Crystal, Symmetry, Case, Theory, Theoretical band-gap energy [eV]
Zn4Si3GeO12, R3, -, HSE, 5.22
Rb2SrZn2Se3S, Cm, -, HSE, 2.61
Mg3 Rh2 Y3 Zn1, P-62m, "(10-10)-oriented surface, 12.8 Å film", WC, 0.00
Pb1 S2 Zn1, P4/mmm, -, HSE, 0.00
La2AgCu, P4/mmm, "(110) surface, 7.9 Å film", HSE, 0.00
Pt3 Rh1, Pm-3m, "(111)-oriented surface, 6.7 Å film", r²SCAN, 0.00
Ca1 Mg1 Sb1, I4/mmm, -, HISS, 0.00
Y2IrNi, Amm2, -, HSE12, 0.00
F4 Ge3 Si1 Sr4, Pm, -, HSE, 1.22
Bi1 Lu1 O2, R-3m, "(11-20)-oriented surface, 5.1 Å film", GGA-PBEsol, 0.00
Ag1 Cu4 Zn5, P4/mmm, "(110)-oriented surface, 8.1 Å film", HSE, 0.00
InAu2Sb, Cm, -, HSE, 0.00
Ca2PtAu, P4/mmm, "(110) surface, 5.0 Å film", HSE, 0.00
Al3 Ir1 Ru2 Sc3, P-62m, "(10-10)-oriented surface, 5.9 Å film", HSE, 0.00
Pt1 Ti2, I4/mmm, "(100)-oriented surface, 7.8 Å film", HSE, 0.00
S6 Se1 Te1 Ti4, Cm, -, HSE06+D3(BJ), 0.00
Al12 Ta3 W1, Immm, -, GGA-PBEsol, 0.00
Cd1 Pb2 Se2 Te1, P-3m1, "(10-10)-oriented surface, 11.1 Å film", TASK, 1.52
Co1 S1 Te1, P3m1, "free-standing 2D crystal, 4 layers", r2SCAN+rVV10, 0.00
Ag3 Al2 Co3, Pm, -, HSEsol, 0.00
Ba1 Pd1 Rh1 Sb2, P4/nmm, "(100)-oriented surface, 4.7 Å film", HSE, 0.00
Al2 Sc1 Si2, P-3m1, "(0001)-oriented surface, 12.3 Å film", HSE12, 0.00
Nb3 Ti3 Zr1, P2₁/m, "(110)-oriented surface, 7.7 Å film", HSE, 0.00
Ni3 Rh1, P6₃/mmc, "(10-10)-oriented surface, 8.8 Å film", PBEsol+DMFT, 0.00
O2 W1, Fm-3m, "(110)-oriented surface, 8.6 Å film", r²SCAN, 0.00
Al3 Ca3 Ni1 Si2, P-62m, "(10-10)-oriented surface, 5.9 Å film", HISS, 0.00
Al1 Cu7, R-3m, "(11-20)-oriented surface, 3.9 Å film", HSE, 0.00
vacancy-ordered double perovskite Rb₂HfCl₆, Fm-3m, "(111)-oriented surface, 11.7 Å film", GGA-PBEsol, 4.14
RbSbF3Br, P-1, "(010) surface, 6.8 Å film", HSE, 5.05
Sr3CaAu2O4Cl2, Pm, -, GGA-PBEsol, 2.53
Al3 As4 In2 P1, Cm, -, r2SCAN+SOC, 1.51
N5 Nb3 Ti2, I4/mmm, "(110)-oriented surface, 8.6 Å film", HSE, 0.00